{"compound": "HAlSO", "system": "two-dimensional crystal", "method": "r2SCAN+D3(BJ)-ATM", "E_vac − E_VBM [eV]": 5.90}
{"compound": "ordered Ga₀.₅Al₀.₅As₀.₅Sb₀.₅(11-20) surface", "space_group": "R3m", "system": "4.2 Å thick layer", "method": "AM05", "E_vac − E_VBM [eV]": 5.08}
{"compound": "BiSbSe₂Te", "space_group": "R3m", "system": "two-dimensional crystal, 1 ML", "method": "HSE06@PBE", "E_vac − E_VBM [eV]": 5.86}
{"compound": "disodium acetylide(110) surface", "space_group": "I4₁/acd", "system": "12.0 Å thick layer", "method": "HSE06@PBE", "E_vac − E_VBM [eV]": 5.86}